First-principles data

| compound | space group | method | result |
|---|---|---|---|
| ScHfWO6 | P42nm | r²SCAN+U | rigidity modulus 100 GPa; tensile modulus 261 GPa; Poisson's ratio σ 0.30; mass density 7.75 g/cm³; inverse volume compressibility 219 GPa; universal anisotropy index (5G_V/GR + KV/KR − 6) 1.3 |
| La₂CoPtN | P4/mmm | r2SCAN | single-crystal elastic constant C11 178 GPa; single-crystal elastic constant C12 77.6 GPa; single-crystal elastic constant C13 57.6 GPa; single-crystal elastic constant C33 271 GPa; single-crystal elastic constant C44 23.5 GPa; single-crystal elastic constant C66 46.1 GPa |
| La₂Cu₃Ge | Fmmm | r2SCAN | worst-axis ρ0λ 27.3 ×10⁻¹⁶ Ω m² |
| Li6OsN4 | P42/nmc | HSE06 | calculated bandgap energy 1.2 eV |